{"compound": "BiSbSTe2", "space_group": "R3m", "system": "nanosheet, 3L", "method": "PET-OMat-S+D3(BJ) (machine-learned potential)", "cleaving energy [J/m2]": 0.36}
{"compound": "GeSb2S2Te2", "space_group": "R3m", "system": "sheet, 2 layers", "method": "LDA", "cleaving energy [J/m2]": 0.37}
{"compound": "FeCl2", "space_group": "R-3m", "system": "nanosheet, 1 layer thick", "method": "rev-vdW-DF2", "cleaving energy [J/m2]": 0.24}
{"compound": "MoWO4", "space_group": "Cm", "system": "nanosheet, 1 layer thick", "method": "PBE+D3(BJ)", "cleaving energy [J/m2]": 0.45}
{"compound": "ZrTiP2Cl2", "space_group": "Pm", "system": "sheet, 2 layers", "method": "r²SCAN+D3(BJ)", "cleaving energy [J/m2]": 0.36}
{"compound": "monoclinic InSe", "system": "nanosheet, 1 layer thick", "method": "MACE-MPA-0+D3(BJ) (machine-learned potential)", "cleaving energy [J/m2]": 0.48}
{"compound": "BiSbTe3", "space_group": "C2/m", "system": "nanosheet, 1 layer thick", "method": "PBE+D3(BJ)", "cleaving energy [J/m2]": 0.46}
{"compound": "In4TeSSe2", "space_group": "Cm", "system": "nanosheet, 2L", "method": "PBE+D3(BJ)", "cleaving energy [J/m2]": 0.31}
{"compound": "Ga2TeSe", "space_group": "P63mc", "system": "sheet, 1 layer", "method": "PET-OMat-S+D3(BJ) (machine-learned potential)", "cleaving energy [J/m2]": 0.31}
{"compound": "1T-TiSe2", "space_group": "P-3m1", "system": "nanosheet, 5L", "method": "optB88-vdW", "cleaving energy [J/m2]": 0.43}
{"compound": "GaSe", "space_group": "P-6m2", "system": "sheet, 1 layer", "method": "SevenNet-0+D3(BJ) (machine-learned potential)", "cleaving energy [J/m2]": 0.31}
{"compound": "BAs", "space_group": "P63/mmc", "system": "nanosheet, 3L", "method": "rev-vdW-DF2", "cleaving energy [J/m2]": 0.35}
{"compound": "SnPtS2Se2", "space_group": "P2/m", "system": "sheet, 1 layer", "method": "LDA", "cleaving energy [J/m2]": 0.29}
{"compound": "C", "space_group": "R-3m", "system": "sheet, 1 layer", "method": "rev-vdW-DF2", "cleaving energy [J/m2]": 0.33}
{"compound": "In2TeSe", "space_group": "R3m", "system": "sheet, 2 layers", "method": "MACE-MPA-0+D3(BJ) (machine-learned potential)", "cleaving energy [J/m2]": 0.31}
{"compound": "ZrTe2", "space_group": "P-3m1", "system": "nanosheet, 3L", "method": "PBE+D3(BJ)", "cleaving energy [J/m2]": 0.61}